First-principles data

CuAlSeTe in Cc, (010) surface plane, 16.3 Å film by r²SCAN+rVV10 => ionization potential 5.3 eV
La₂SbTe₃ in P4/nmm, (100) surface plane, 8.8 Å film by HSE06 => ionization potential 4.9 eV
La₂CrO₆ in C2/c, (001) surface plane, 16.0 Å film by optB88-vdW => ionization potential 5.3 eV
TlPS₃ in Immm, (110) surface plane, 20.5 Å film by HSE06 => ionization potential 6.3 eV
SrTl₂O₂ in R3̄m, free-standing 2D crystal, 3 layers by HISS => ionization potential 5.7 eV
NiBiSe in P2₁3, (001) surface plane, 6.1 Å film by r2SCAN => ionization potential 4.6 eV
α-RuP4 in P21/c, (010) surface, 7.0 Å film by r²SCAN+rVV10 => ionization potential 5.3 eV
C₃NH₅Br, I-for-Br substitution (I_Br) in a sheet, 25% I by PBEsol+D3(BJ) (remark: doubtful) => ionization potential 6.5 eV
CaBi2O4 in Fdd2, (010) surface, 11.9 Å film by LDA => ionization potential 4.4 eV
Ca2GaGeAs in P21/m, (010) surface, 4.1 Å film by PBEsol => ionization potential 3.0 eV
Hg₄ZnS₅ in I4̄m2, (100) surface plane, 6.1 Å film by HSE06 => ionization potential 6.1 eV
KCO₂H in Cmcm, (100) surface plane, 11.7 Å film by LDA => ionization potential 6.8 eV
Mg3SeTe2 in Cc, (010) surface, 6.7 Å film by WC => ionization potential 5.5 eV
Zr₂SSe₂Te in Cm, free-standing 2D crystal, 2 layers by r2SCAN (remark: doubtful) => ionization potential 5.3 eV
PbClBr in Pnma, (110) surface plane, 7.8 Å film by r2SCAN => ionization potential 7.0 eV
CdZn₂STe₂ in P3m1, (112̄0) surface plane, 6.4 Å film by HSE12 => ionization potential 6.1 eV